Computed values

compound, space group, method, result
Y2Fe2Si2C, "C2/m, #12", r2SCAN, 11 component of the elastic stiffness tensor in Voigt notation 218 GPa; 12 component of the elastic stiffness tensor in Voigt notation 44.0 GPa; 13 component of the elastic stiffness tensor in Voigt notation 37.8 GPa; 22 component of the elastic stiffness tensor in Voigt notation 239 GPa; 23 component of the elastic stiffness tensor in Voigt notation 83.5 GPa; 33 component of the elastic stiffness tensor in Voigt notation 194 GPa
CaIn2O4, Cmcm, r2SCAN, 44 component of the elastic stiffness tensor in Voigt notation 79.7 GPa; 55 component of the elastic stiffness tensor in Voigt notation 45.0 GPa; 66 component of the elastic stiffness tensor in Voigt notation 70.7 GPa
orthorhombic β-sodium vanadyl phosphate, -, r2SCAN+U, 44 component of the elastic stiffness tensor in Voigt notation 74.0 GPa; 55 component of the elastic stiffness tensor in Voigt notation 64.2 GPa; 66 component of the elastic stiffness tensor in Voigt notation 64.5 GPa
Sr3LaIn4, "P4/mmm, #123", r2SCAN, 11 component of the elastic stiffness tensor in Voigt notation 47.9 GPa; 12 component of the elastic stiffness tensor in Voigt notation 26.2 GPa; 13 component of the elastic stiffness tensor in Voigt notation 29.6 GPa; 33 component of the elastic stiffness tensor in Voigt notation 44.9 GPa; 44 component of the elastic stiffness tensor in Voigt notation 32.6 GPa; 66 component of the elastic stiffness tensor in Voigt notation 34.5 GPa
HfNbMo4, Cmmm, r2SCAN, 11 component of the elastic stiffness tensor in Voigt notation 345 GPa; 12 component of the elastic stiffness tensor in Voigt notation 136 GPa; 13 component of the elastic stiffness tensor in Voigt notation 188 GPa; 22 component of the elastic stiffness tensor in Voigt notation 350 GPa; 23 component of the elastic stiffness tensor in Voigt notation 132 GPa; 33 component of the elastic stiffness tensor in Voigt notation 342 GPa
In3CrO6, "R-3, #148", r2SCAN+U, 11 component of the elastic stiffness tensor in Voigt notation 291 GPa; 12 component of the elastic stiffness tensor in Voigt notation 126 GPa; 13 component of the elastic stiffness tensor in Voigt notation 135 GPa; 33 component of the elastic stiffness tensor in Voigt notation 240 GPa; 44 component of the elastic stiffness tensor in Voigt notation 71.8 GPa; 14 component of the elastic stiffness tensor in Voigt notation -6.2 GPa
ScHfAl2, "Cmmm, #65", r2SCAN, 11 component of the elastic stiffness tensor in Voigt notation 159 GPa; 12 component of the elastic stiffness tensor in Voigt notation 80.0 GPa; 13 component of the elastic stiffness tensor in Voigt notation 55.3 GPa; 22 component of the elastic stiffness tensor in Voigt notation 136 GPa; 23 component of the elastic stiffness tensor in Voigt notation 71.0 GPa; 33 component of the elastic stiffness tensor in Voigt notation 177 GPa
TaVFe2Sb2, "Pm, #6", r2SCAN, 44 component of the elastic stiffness tensor in Voigt notation 56.7 GPa; 55 component of the elastic stiffness tensor in Voigt notation 59.2 GPa; 66 component of the elastic stiffness tensor in Voigt notation 109 GPa; 15 component of the elastic stiffness tensor in Voigt notation 0.4 GPa; 25 component of the elastic stiffness tensor in Voigt notation -1.3 GPa; 35 component of the elastic stiffness tensor in Voigt notation -1.0 GPa
BaYSi4, "Pbam, #55", r2SCAN, 11 component of the elastic stiffness tensor in Voigt notation 93.3 GPa; 12 component of the elastic stiffness tensor in Voigt notation 71.8 GPa; 13 component of the elastic stiffness tensor in Voigt notation 35.0 GPa; 22 component of the elastic stiffness tensor in Voigt notation 88.9 GPa; 23 component of the elastic stiffness tensor in Voigt notation 38.6 GPa; 33 component of the elastic stiffness tensor in Voigt notation 107 GPa
La3CuGa10, Pmmm, r2SCAN, 11 component of the elastic stiffness tensor in Voigt notation 150 GPa; 12 component of the elastic stiffness tensor in Voigt notation 46.5 GPa; 13 component of the elastic stiffness tensor in Voigt notation 43.4 GPa; 22 component of the elastic stiffness tensor in Voigt notation 111 GPa; 23 component of the elastic stiffness tensor in Voigt notation 44.7 GPa; 33 component of the elastic stiffness tensor in Voigt notation 175 GPa
La2Rh4SnSb3, "P-4m2, #115", r2SCAN, 11 component of the elastic stiffness tensor in Voigt notation 179 GPa; 12 component of the elastic stiffness tensor in Voigt notation 76.2 GPa; 13 component of the elastic stiffness tensor in Voigt notation 105 GPa; 33 component of the elastic stiffness tensor in Voigt notation 181 GPa; 44 component of the elastic stiffness tensor in Voigt notation 45.6 GPa; 66 component of the elastic stiffness tensor in Voigt notation 33.9 GPa
Ti6MnRu5, "Immm, #71", r2SCAN, 11 component of the elastic stiffness tensor in Voigt notation 365 GPa; 12 component of the elastic stiffness tensor in Voigt notation 116 GPa; 13 component of the elastic stiffness tensor in Voigt notation 191 GPa; 22 component of the elastic stiffness tensor in Voigt notation 443 GPa; 23 component of the elastic stiffness tensor in Voigt notation 115 GPa; 33 component of the elastic stiffness tensor in Voigt notation 366 GPa